Simulation summary

We ran r2SCAN meta-GGA on H at the asymmetric 61.9° grain boundary (1 -5 5)/(-7 -1 1) (Σ17) in fluorite CoSi2 (lowest-energy solute arrangement identified, 3.96 per nm²) (remark: not checked against measurements; may depend on the cell's size) and found that its mean energy change per solute atom on segregation from its lowest-energy site in bulk CoSi<sub>2</sub> (negative if trapped) is -0.67 eV.